Calculated properties

LAK run on rhombohedral CrS2 (chromium disulfide) (space group R3m), two-dimensional (2D) nanosheet, 4-layer slab finished: theoretical direct band gap = 0.839 eV
HSE run on monoclinic PdCaSi (space group P21/c) finished: density of electronic states g(E) within roughly 0.4 eV on either side of the Fermi level = 0.296 states/eV per atom
HSE03 run on orthorhombic AgCuNi2Co2Al2 (space group Cmmm) finished: theoretical band gap = 0.00 eV
r²SCAN run on rhombohedral ZrVCN (space group R-3m), point defect Zr(V)^{0}, 32-atom supercell finished: average outward displacement of the defect's nearest neighbors = 0.095 Å, maximum host-atom displacement = 0.189 Å